DFT results

r²SCAN predicts that the germanium-germanium pair (GeZr–GeZr) in monoclinic ZrO₂ (most stable configuration of each charge state) (remark: not checked against measurements) has a relaxation volume (charge +1, Fermi level at the valence band top) of -6.0 Å³ and a relaxation volume (charge +1, Fermi level at the conduction band bottom) of -5.8 Å³.

r²SCAN predicts that a substitutional lanthanum impurity at the zirconium site (LaZr) in ordered Hf₀.₅Zr₀.₅O₂ in Pc (spin magnetic moments of 3 and 2 μB in charge states +2 and +1, respectively) (remark: the same atoms are lower as another defect; the spin is unsure; one charge would lose its carrier to a band; from an extrapolated curve; such values missed their lab check) has a relaxation energy (charge +2, from the geometry of charge +1) of 0.63 eV and a Huang Rhys factor (charge +2, from the geometry of charge +1) of 18.